Simulation summary

RuF5 adsorbed on Ru(0001) precovered with 5.9 CH3 per nm², 1.02 nm² cell | optB88-vdW//rev-vdW-DF2 (remark: the same calculation in rev-vdW-DF2 missed its lab check on clean surfaces) | E$_{ad}$ (negative = bound) -4.65 eV | adsorption energy relative to that on the clean surface (positive = destabilized) -0.14 eV
SiH(CH$_3$)$_3$ adsorbed on the Mo(110) surface precovered with 5.3 × 10^14 I atoms/cm², lateral cell area: 1.12 nm² | optB88-vdW//rev-vdW-DF2 (remark: the same calculation in rev-vdW-DF2 missed its lab check on clean surfaces) | E$_{ad}$ (negative = bound) -0.44 eV